Computed values

Calculations on La₂CH₂ (P3̄m1, No. 164) with r2SCAN yield a total magnetic moment per atom of 0.00 μB per atom.
Calculations on TaDyPb₂O₆ (R3, No. 146) with PBEsol (remark: 4f moments left out) yield a total magnetic moment per atom of 0.00 μB per atom.
Calculations on BaRb₂O₂ (P3̄m1, No. 164) with HSE06 yield a total magnetic moment per atom of 0.00 μB per atom.
With r2SCAN, we obtain for GaRbO₂ (Cmce, No. 64) a total magnetic moment per atom of 0.00 μB per atom.
Calculations on LuKRbF₅ (C2/m, No. 12) with r2SCAN+rVV10 yield a total magnetic moment per atom of 0.00 μB per atom.
With r2SCAN+rVV10, we obtain for barium antimonate (BaSb₂O₆) (P3̄1m, No. 162) a total magnetic moment per atom of 0.00 μB per atom.
Calculations on SbSeCl (C2/m) with r2SCAN+D4 yield a total magnetic moment per atom of 0.00 μB per atom.
With HSE06+D3, we obtain for ZrICl (R3m) a total magnetic moment per atom of 0.00 μB per atom.
Calculations on GaHg₃ (Pm3̄m, No. 221) with r2SCAN yield a total magnetic moment per atom of 0.00 μB per atom.
Calculations on La₂Sr₂P₃H (P4/mmm, No. 123) with HSE06 yield a total magnetic moment per atom of 0.00 μB per atom.
Calculations on HgK (P1̄, No. 2) with r2SCAN yield a total magnetic moment per atom of 0.00 μB per atom.
With r2SCAN+rVV10, we obtain for Tl₂Rb₃Cl₅ (P4/mmm, No. 123) a total magnetic moment per atom of 0.00 μB per atom.
Calculations on ZnSrAsF (P4/nmm, No. 129) with r2SCAN yield a total magnetic moment per atom of 0.00 μB per atom.
Calculations on LiRe2Rh3 (P-6m2) with r2SCAN yield a total magnetic moment per atom of 0.00 μB per atom.
Calculations on Pd₅Nb₂Te₅ (C2, No. 5) with r2SCAN+rVV10 yield a total magnetic moment per atom of 0.00 μB per atom.
Calculations on Lu5YNiCu3 (P4mm) with PBEsol yield a total magnetic moment per atom of 0.00 μB per atom.
Calculations on YCoNiP2 (I-4m2) with r2SCAN yield a total magnetic moment per atom of 0.00 μB per atom.
Calculations on CaZnSe₄C₄N₄ (P1̄, No. 2) with r2SCAN yield a total magnetic moment per atom of 0.00 μB per atom.
With r2SCAN, we obtain for HgLu₂O₂Cl₄ (P3̄m1, No. 164) a total magnetic moment per atom of 0.00 μB per atom.
Calculations on La₂C₂I (Pnma, No. 62) with r2SCAN yield a total magnetic moment per atom of 0.00 μB per atom.
Calculations on Au₅Cu (P4/mmm, No. 123) with r2SCAN yield a total magnetic moment per atom of 0.00 μB per atom.
With r2SCAN, we obtain for Hf₂MgS₃ (R3m, No. 160) a total magnetic moment per atom of 0.00 μB per atom.
Calculations on Tl₂PdNa (P4/mmm, No. 123) with r2SCAN yield a total magnetic moment per atom of 0.00 μB per atom.
Calculations on Cu₂SrSi (R3̄m, No. 166) with r2SCAN yield a total magnetic moment per atom of 0.00 μB per atom.